Computed values

According to r²SCAN, cubic intermetallic ZrCo4In [F-43m] has a zirconium 4d occupation number per atom of 3.3, an occupied Zr 4d band centre relative to EF of -2.68 eV, a cobalt 3d occupation number per atom of 7.7, an occupied Co 3d band centre relative to EF of -2.74 eV, an indium 5s occupation number per atom of 1.2 and an occupied In 5s band centre relative to EF of -6.94 eV. At the r²SCAN level, La2PdPt4Al3 [P-4m2] shows a nearest-neighbour bond length d(Pt–Al) of 2.49 Å, a nearest-neighbour bond length d(Pd–Pt) of 2.71 Å and a nearest-neighbour bond length d(La–Pt) of 3.09 Å. According to r²SCAN, tetragonal intermetallic Co4Zn5 [I4/mmm] has a compression modulus of 138 GPa. According to r²SCAN, orthorhombic Dy2TiO5 has a titanium electric field gradient (Vzz) of -4.81 ×10²¹ V/m², a Ti-site field-gradient asymmetry parameter of 0.03, a magnitude of e²qQ/h at the Ti site of 28.7 MHz and a highest NQR transition frequency for Ti of 6.15 MHz. According to r2SCAN+rVV10, monoclinic RbAlThSe4 (rubidium aluminum thorium selenide) [P21/m] has a nearest-neighbour bond length d(Al–Se) of 2.34 Å, a nearest-neighbour bond length d(Th–Se) of 2.92 Å and a nearest-neighbour bond length d(Rb–Se) of 3.33 Å. At the r²SCAN level, monoclinic intermetallic MnAu6Ga [C2/m] shows an orbital-resolved DOS at EF for Mn 3d (eV⁻¹ per Mn atom) of 0.22, an orbital-resolved DOS at EF for Au 5d (eV⁻¹ per Au atom) of 0.084, an orbital-resolved DOS at EF for Ga 4s (eV⁻¹ per Ga atom) of 0.10 and an orbital-resolved DOS at EF for Ga 4p (eV⁻¹ per Ga atom) of 0.44. According to r2SCAN+rVV10, monoclinic CsRbOs2O8 (cesium rubidium osmium oxide) [C2/m] has a calculated band gap of 0.18 eV. According to r2SCAN+rVV10, monoclinic BaSiP2 [C2/c] has a calculated smallest valence-to-conduction band separation at the same k-point of 1.00 eV. According to r²SCAN, monoclinic AuAlS2 (gold aluminum sulfide) [C2] has a volume per atom of 22.5 Å3/atom. According to r2SCAN+rVV10, rhombohedral CsInH (cesium indium hydride) [R-3m] has a L* (CIELAB colour) of 66, a CIE 1976 a* coordinate of -5, a CIELAB b* of -2 and a chroma in the CIE L*a*b* colour space of 6. According to r²SCAN, orthorhombic Hf2AgN (hafnium silver nitride) [Cmcm] has a ⟨V_Bader⟩(Hf) of 14.4 Å³, a ⟨V_Bader⟩(Ag) of 22.1 Å³ and a ⟨V_Bader⟩(N) of 11.7 Å³. At the r²SCAN level, monoclinic LiMo2SbO8 [C2/c] shows an average electron effective mass of 3.20 m_0. At the r²SCAN level, hexagonal intermetallic CaPtIn [P-62m] shows an ε″ (interband, 0.5 eV) of 77, an ε″ (interband, 0.75 eV) of 56, an ε″ (interband, 1 eV) of 33, an ε″ (interband, 1.25 eV) of 21, an ε″ (interband, 1.5 eV) of 20 and an ε″ (interband, 2 eV) of 13. At the r²SCAN level, monoclinic Co4GeAs3 [Pm] shows an intraband plasma frequency of 3.11 eV, a r.m.s. Fermi speed of 3.67 ×10⁵ m/s, an interconnect figure of merit ρλ of 20.8 ×10⁻¹⁶ Ω m², an ωp,min of 2.61 eV, a plasma frequency along the direction where it is highest of 3.84 eV and a best-axis ρλ of 14.9 ×10⁻¹⁶ Ω m². At the r²SCAN level, cubic intermetallic Cr4RuPd [F-43m] shows a mean atoms-in-molecules (AIM) charge on Cr of 0.36 e, a mean atoms-in-molecules (AIM) charge on Ru of -0.68 e and a mean atoms-in-molecules (AIM) charge on Pd of -0.74 e. According to r2SCAN+rVV10, CeOBr2 [P21/m] has a mean atoms-in-molecules (AIM) charge on Ce of 2.23 e, a mean atoms-in-molecules (AIM) charge on O of -1.11 e and a mean atoms-in-molecules (AIM) charge on Br of -0.56 e.